Calculated properties

Crystal & Method & Remark & Result \\
\hline
TiN(100) [Fm-3m]/K2HgO2(001) [I4/mmm] Schottky contact & r²SCAN+rVV10 with HSE06 band edges & this method failed a lab check: a barrier's change between two metals on one substrate & electron injection barrier 0.270 eV; hole injection barrier 3.02 eV \\
R-3m Bi(01-12) on P21/c HfO2(11-1) & r²SCAN+rVV10 with HSE06 band edges & this method failed a lab check: a barrier's change between two metals on one substrate & electron injection barrier 1.81 eV; hole injection barrier 3.85 eV \\
In(110) [I4/mmm]/SrS(100) [Fm-3m] Schottky contact & r²SCAN+rVV10 with HSE06 band edges & this method failed a lab check: a barrier's change between two metals on one substrate & electron injection barrier 1.25 eV; hole injection barrier 2.17 eV \\
Mo5Ge3(101) [I4/mcm]/ZnSnF6(01-12) [R-3] Schottky contact & r²SCAN+rVV10 with HSE06 band edges & this method failed a lab check: a barrier's change between two metals on one substrate & electron injection barrier 0.550 eV; hole injection barrier 5.78 eV \\
Sc5Si3 deposited on Si(110) & r²SCAN with HSE06 band edges & - & electron injection barrier 0.206 eV; hole injection barrier 0.913 eV \\
Na on In2AsP(001) & r²SCAN with HSE06 band edges & this method failed a lab check: a barrier's change between two contacts on one III–V crystal; this method failed a lab check: a barrier's change between two nitrides or other such compounds on Si or Ge & electron injection barrier -0.289 eV; hole injection barrier 1.04 eV \\
TbHg(100) [Pm-3m]/InN(11-20) [P63mc] Schottky contact, lattice match 2 & r²SCAN+rVV10 with HSE06 band edges & this method failed a lab check: a barrier's change between two metals on one substrate; 4f levels left out & electron injection barrier -0.822 eV; hole injection barrier 1.51 eV \\
VSi2 deposited on Ge(110) & r²SCAN with HSE06 band edges & this method failed a lab check: a barrier's change between two nitrides or other such compounds on Si or Ge & electron injection barrier 0.620 eV; hole injection barrier 0.0327 eV \\
NbRu(111) [P4/mmm]/AlGaN2(100) [Pmc21] [wurtzite (11-20)] Schottky contact & r²SCAN+rVV10 with HSE06 band edges & this method failed a lab check: a barrier's change between two metals on one substrate & electron injection barrier 1.79 eV; hole injection barrier 2.60 eV \\
CaF2(110)–Ti(0001) interface & r²SCAN+rVV10 with HSE06 band edges & - & electron injection barrier 2.74 eV \\
Ni3Se2(01-12) [R32]/B6P(10-11) [R-3m] Schottky contact & r²SCAN+rVV10 with HSE06 band edges & this method failed a lab check: a barrier's change between two metals on one substrate & electron injection barrier 1.55 eV; hole injection barrier 1.65 eV \\
Rh(111) [Fm-3m]/ZnSe(111)A [F-43m] Schottky contact & r²SCAN+rVV10 with HSE06 band edges & this method failed a lab check: a barrier's change between two metals on one substrate & electron injection barrier 1.45 eV; hole injection barrier 0.895 eV \\
Ti3Al(10-10) [P63/mmc]/BaSb2O6(11-20) [P-31m] Schottky contact & r²SCAN+rVV10 with HSE06 band edges & this method failed a lab check: a barrier's change between two metals on one substrate & electron injection barrier 0.557 eV; hole injection barrier 4.31 eV \\
Cmcm TiSi2(010) on F-43m BAs(110) & r²SCAN+rVV10 with HSE06 band edges & this method failed a lab check: a barrier's change between two metals on one substrate & electron injection barrier 1.52 eV; hole injection barrier 0.232 eV \\
IrO2(101) [P42/mnm]/CuI(110) [F-43m] Schottky contact & r²SCAN+rVV10 with HSE06 band edges & this method failed a lab check: a barrier's change between two metals on one substrate & electron injection barrier 1.72 eV; hole injection barrier 0.838 eV \\
Y4C5(010) [Pbam]/BN(0001) [P63/mmc] Schottky contact, lattice match 2 & r²SCAN+rVV10 with HSE06 band edges & this method failed a lab check: a barrier's change between two metals on one substrate & electron injection barrier 1.75 eV; hole injection barrier 3.77 eV \\
Co(100) [Fm-3m]/TiO2(112) [I41/amd] Schottky contact & r²SCAN+rVV10 with HSE06 band edges & this method failed a lab check: a barrier's change between two metals on one substrate & electron injection barrier 0.252 eV; hole injection barrier 3.34 eV \\
1L-PtS2/TaS2 & r²SCAN+rVV10 with HSE06 band edges & this method failed a lab check: a barrier's change between two contacts, against spectra & electron injection barrier 1.64 eV; hole injection barrier 1.01 eV \\
Ag(110) [Fm-3m]/Ag4SiO4(111) [P42/n] Schottky contact & r²SCAN+rVV10 with HSE06 band edges & this method failed a lab check: a barrier's change between two metals on one substrate & electron injection barrier 0.767 eV; hole injection barrier 1.03 eV \\
Fd-3m NdMg2(110) on F-43m AlSb(110) & r²SCAN+rVV10 with HSE06 band edges & this method failed a lab check: a barrier's change between two metals on one substrate; 4f levels left out & electron injection barrier 0.929 eV; hole injection barrier 0.625 eV \\
1L-MoTe2/Tl(10-10) & r²SCAN+rVV10 with HSE06 band edges & this method failed a lab check: a barrier's change between two contacts, against spectra & electron injection barrier 0.345 eV; hole injection barrier 1.03 eV \\
InTe(111) [Fm-3m]/CdF2(111) [Fm-3m] Schottky contact & r²SCAN+rVV10 with HSE06 band edges & this method failed a lab check: a barrier's change between two metals on one substrate & electron injection barrier 0.0915 eV; hole injection barrier 5.13 eV \\
Ru(0001) on ZrO2(001) (tetragonal zirconia structure) & r²SCAN+rVV10 with HSE06 band edges & - & electron injection barrier 1.64 eV \\
Co(0001) [P63/mmc]/InGaO3(0001) [P63/mmc] Schottky contact & r²SCAN+rVV10 with HSE06 band edges & this method failed a lab check: a barrier's change between two metals on one substrate & electron injection barrier 1.08 eV; hole injection barrier 2.22 eV \\
Mo on CdSe(000-1) & r²SCAN with HSE06 band edges & this method failed a lab check: a barrier's change between two contacts on one III–V crystal; this method failed a lab check: a barrier's change between two nitrides or other such compounds on Si or Ge & electron injection barrier -0.0502 eV; hole injection barrier 1.47 eV \\
1L-PtSe2/Sc(0001) & r²SCAN+rVV10 with HSE06 band edges & the sheet didn't stay whole; this method failed a lab check: a barrier's change between two contacts, against spectra & electron injection barrier 1.46 eV; hole injection barrier 0.284 eV \\
Pm-3m TmAu(110) on Pm-3m BaSnO3(110) & r²SCAN+rVV10 with HSE06 band edges & this method failed a lab check: a barrier's change between two metals on one substrate; 4f levels left out & electron injection barrier -0.544 eV; hole injection barrier 3.13 eV \\
NiSi2 deposited on ZnS(001) & r²SCAN with HSE06 band edges & this method failed a lab check: a barrier's change between two contacts on one III–V crystal; this method failed a lab check: a barrier's change between two nitrides or other such compounds on Si or Ge & electron injection barrier 1.56 eV; hole injection barrier 1.80 eV \\
Ru(0001) [P63/mmc]/HfO2(101) [P42/nmc] Schottky contact & r²SCAN+rVV10 with HSE06 band edges & this method failed a lab check: a barrier's change between two metals on one substrate & electron injection barrier 2.51 eV; hole injection barrier 3.79 eV \\
GdSi deposited on CdSe(000-1) & r²SCAN with HSE06 band edges & this method failed a lab check: a barrier's change between two contacts on one III–V crystal; this method failed a lab check: a barrier's change between two nitrides or other such compounds on Si or Ge; 4f levels left out & electron injection barrier -0.0985 eV; hole injection barrier 1.51 eV \\
ZrW2(110) [Fd-3m]/AlP(110) [F-43m] Schottky contact & r²SCAN+rVV10 with HSE06 band edges & this method failed a lab check: a barrier's change between two metals on one substrate & electron injection barrier 0.498 eV; hole injection barrier 1.77 eV \\
LaZn(110) [Pm-3m]/ZnS(110) [F-43m] Schottky contact & r²SCAN+rVV10 with HSE06 band edges & this method failed a lab check: a barrier's change between two metals on one substrate & electron injection barrier 1.04 eV; hole injection barrier 2.36 eV \\